DFT results

r2SCAN+rVV10 predicts that a surface Ge atom (bonded to Si and 3 Ge; 1.5 Å below the surface's top heavy atom; one of 3 alike) of bare Si0.5Ge0.5(100), with buckled dimers (p(2×2)) (remark: one random arrangement of the alloy) has a Ge–Si bond length of 2.36 Å, a minimum Ge–Ge bond length of 2.47 Å and a maximum bond distance r_max(Ge–Ge) of 2.52 Å.